Simulation summary

r²SCAN run on orthorhombic BeSi3Th2 (Fmmm) finished: shear modulus = 70 GPa, Young's modulus = 175 GPa
r²SCAN+rVV10 run on orthorhombic Ba2BiNOPbSr4 (Pmmm) finished: shear modulus = 35 GPa, Young's modulus = 83 GPa